formula & system & theory & remark & electric quadrupole coupling constant C_Q of the O-17 nucleus [MHz] & η$_{Q}$ \\
\hline
amorphous InGaZnO$_{4}$ quenched at 3 K/ps & O atom (bonded to 1 In, 2 Ga and 1 Zn; 3.95 Å from the defect) at an O vacancy (charge 0; the missing O was bonded to 2 Ga and 2 Zn; nearest metals Ga at 1.5 Å, Zn at 1.8 Å, Zn at 1.9 Å, Ga at 2.4 Å and Zn at 3.5 Å) & r2SCAN & such values missed their lab check; a learned potential made the glass & -3.30 & 0.43 \\